Computed values

diamond-cubic Ge, substitutional sulfur paired with substitutional antimony, at the measured lattice, charge +1, atom: Sb with 3 Ge at 2.61 to 2.62 Å and 1 S at 3.31 Å, part of the defect by HSE06 ΔSCF on r2SCAN geometries (remark: such values missed their lab check, which had only other elements; one k-point can split like atoms by about 0.3 eV) -> core-level Sb 3d binding-energy shift (relative to Sb on Ge's site at charge +1) -0.81 eV
zinc-blende GaSb in F-43m, #216, missing antimony atom, charge +1, atom: Sb with 4 Ga at 2.61 to 2.69 Å, 4.4 Å from the defect by HSE06 ΔSCF on r2SCAN geometries (remark: such values missed their lab check, which had only other elements; one k-point can split like atoms by about 0.3 eV) -> core-level Sb 3d binding-energy shift (relative to the perfect crystal) 0.29 eV